When the Ni(Al) defect in AlN (net charge: -1, number of unpaired electrons: 2) is calculated with DFT (r2SCAN), the shortest Ni–N interatomic distance is 2.00 Å, the bond-stretching force constant k between Ni and its nearest N neighbor is 5.1 eV/Å², the d(Ni–N) for the 2nd–3rd nearest N atoms is 2.01 Å, the radial force constant kr between Ni and each of the 2nd to 3rd closest neighbouring N atoms is 6.4 eV/Å², the Ni–N distance (4th nearest N atom) is 2.03 Å and the bond-stretching force constant k between Ni and its 4th closest N atom is 5.4 eV/Å².
We ran DFT (PBEsol) on Si/Ti co-doped tetragonal HfO₂ (P42/nmc) with 6.25% Si and 6.25% Ti on the cation sites (fully relaxed, single Hf₂₈Si₂Ti₂O₆₄ SQS) (remark: the same calculation in r2SCAN+rVV10 missed its lab check; the polar phase is strongly distorted; the tetragonal cell is distorted, and is tetragonal only on average) and found that its total energy difference with respect to the polar Pca2_1 polymorph is -14.8 meV per formula unit.